formula & space group & system & functional & remark & conduction band minimum below the vacuum level [eV] \\
\hline
monoclinic SrNi(CN)$_{4}$·5H$_{2}$O (010) surface & No. 12 & terminated by 2 H over 2 H and 2 N, from the bulk band edges & HSE06 hybrid DFT & - & 3.79 \\
HoBi2O4Br & P4/mmm & (102) surface, ending in O over O and Bi, from the bulk band edges & r2SCAN meta-GGA & 4f levels left out & 4.12 \\